{"compound": "Al5N3As2", "space_group": "C2", "method": "HSE06", "calculated E_gap [eV]": 1.71}
{"compound": "TiNb2Ni3Cu3Al3", "space_group": "Imm2", "method": "HSE06", "calculated E_gap [eV]": 0.00}
{"compound": "Al2Lu6N", "space_group": "Fm-3m", "method": "r2SCAN+SOC", "calculated E_gap [eV]": 0.00}
{"compound": "SrCaCr2O8", "space_group": "I-4m2", "system": "(100) surface, 7.4 Å film", "method": "HSEsol", "calculated E_gap [eV]": 4.19}
{"compound": "AuNaO2(100) slab", "space_group": "Cmcm", "system": "9.0 Å thick film", "method": "HISS", "calculated E_gap [eV]": 3.31}
{"compound": "V2BaF6(11-20) slab", "space_group": "P-31m", "system": "5.5 Å thick film", "method": "HISS", "remark": "not the ground state", "calculated E_gap [eV]": 3.83}
{"compound": "AlPrH6", "space_group": "R-3m", "method": "HSE06", "calculated E_gap [eV]": 3.33}
{"compound": "Rh5CuAl4", "space_group": "P4/mmm", "system": "(110) surface, 6.3 Å film", "method": "r²SCAN", "calculated E_gap [eV]": 0.00}
{"compound": "Cu4Co", "system": "slab model of the (0001) surface, thickness ≈ 10 Å, indexed as {111} in the underlying cubic cell", "method": "rVV10+SOC", "calculated E_gap [eV]": 0.00}
{"compound": "ordered Ba0.5Sr0.5Se0.25Te0.75", "space_group": "Cmmm", "method": "LDA", "calculated E_gap [eV]": 1.59}
{"compound": "ordered W1.5Mo1.5Al(10-10) slab", "space_group": "R32", "system": "8.1 Å thick film", "method": "HSE06", "calculated E_gap [eV]": 0.00}
{"compound": "TaSe2", "space_group": "Cmce", "system": "sheet, 3 layers", "method": "TM", "calculated E_gap [eV]": 0.00, "measured": "bulk TaSe2 (2H, P63/mmc): band gap 0 eV (a metal, no gap)"}
{"compound": "Be2Cd2Sn3PbAs8", "space_group": "C2", "method": "HSE06", "calculated E_gap [eV]": 0.27}
{"compound": "Ti4NbGe3", "space_group": "I4/mcm", "system": "(101) surface, 4.5 Å film", "method": "HSE06", "calculated E_gap [eV]": 0.00}
{"compound": "Sn2Co4ScGe4(001) slab", "space_group": "I-42m", "system": "4.1 Å thick film", "method": "HSE06", "calculated E_gap [eV]": 0.00}
{"compound": "ZnNi3Sc2(10-10) slab", "space_group": "P63/mmc", "system": "8.6 Å thick film", "method": "HSE06", "calculated E_gap [eV]": 0.00}
{"compound": "ordered InP0.4Sb0.6", "system": "slab model of the (010) surface, ≈9-Å-thick layer with the outermost In substituted by Al, indices in the ordered crystal's lattice basis", "method": "GGA-PBEsol", "calculated E_gap [eV]": 0.00}
{"compound": "AuInO2", "space_group": "R-3m", "method": "HSE06", "calculated E_gap [eV]": 1.08}
{"compound": "Zn3AuPt2Y3(10-10) slab", "space_group": "P-62m", "system": "18.9 Å thick film", "method": "r²SCAN", "calculated E_gap [eV]": 0.00}
{"compound": "Cd6SSe5", "space_group": "P31m", "system": "(10-10) surface, 6.4 Å film", "method": "HSE06", "calculated E_gap [eV]": 2.65}
{"compound": "SnCu8(001) slab", "space_group": "I4/mmm", "system": "7.4 Å thick film", "method": "HISS", "calculated E_gap [eV]": 0.00}
{"compound": "AsP3", "space_group": "Cm", "system": "2D form, 3-layer stack", "method": "LDA", "calculated E_gap [eV]": 0.45}
{"compound": "Cd5SSe4", "space_group": "I-4", "system": "(100) surface, 4.8 Å film", "method": "HISS", "calculated E_gap [eV]": 2.87}
{"compound": "SnIrTiNa", "space_group": "F-43m", "method": "HSE06", "calculated E_gap [eV]": 1.71}